compound  system  method  remark  result
8-formula-unit SrTiO3 perovskite supercell with 4 Ca substituted for Sr  one quasi-random cell, (001) film at +1% biaxial strain, space group Pm, pseudocubic axes a ≤ b  LDA  not checked against measurements; the perovskite cell's tilts and polarity may come from its cation order; for one orientation of the dopants  average bond angle at the anions bridging octahedra 159.9 degrees
perovskite-type SrTiO3  stress-free, space group Cc, pseudocubic axes a ≤ b ≤ c  r²SCAN+rVV10  not checked against measurements; its symmetry isn't settled  average bond angle at the anions bridging octahedra 173.2 degrees; maximum lattice angle deviation from 90° 0.1 degrees
8-formula-unit SrTiO3 perovskite supercell with 2 Ca substituted for Sr  one quasi-random cell, stress-free, space group Pmm2, pseudocubic axes a ≤ b ≤ c  LDA  not checked against measurements; the perovskite cell's tilts and polarity may come from its cation order  average bond angle at the anions bridging octahedra 164.0 degrees
perovskite-type NdAlO3  stress-free, space group R-3c, pseudocubic axes a ≤ b ≤ c  LDA  not checked against measurements; functionals give different space groups  average bond angle at the anions bridging octahedra 163.7 degrees; maximum lattice angle deviation from 90° 0.6 degrees
perovskite SrCeO3  stress-free, space group Pnma, pseudocubic axes a ≤ b ≤ c  LDA  not checked against measurements  average bond angle at the anions bridging octahedra 144.1 degrees; maximum lattice angle deviation from 90° 1.6 degrees
perovskite CaTiO3 with 3 La for Ca and 3 Al for Ti in 8 formula units  one quasi-random cell, stress-free, space group P1, pseudocubic axes a ≤ b ≤ c  LDA  not checked against measurements; the perovskite cell's tilts and polarity may come from its cation order  average bond angle at the anions bridging octahedra 159.2 degrees; maximum lattice angle deviation from 90° 0.2 degrees
8-formula-unit SrTiO3 perovskite supercell with 4 Ca substituted for Sr  one quasi-random cell, (001) film clamped to the lattice of LaNiO3, space group Pm, pseudocubic axes a ≤ b  PBEsol  not checked against measurements; the perovskite cell's tilts and polarity may come from its cation order; for one orientation of the dopants  average bond angle at the anions bridging octahedra 160.0 degrees
perovskite-type LaYbO3  stress-free, space group Pnma, pseudocubic axes a ≤ b ≤ c  LDA  not checked against measurements  average bond angle at the anions bridging octahedra 141.7 degrees; maximum lattice angle deviation from 90° 1.8 degrees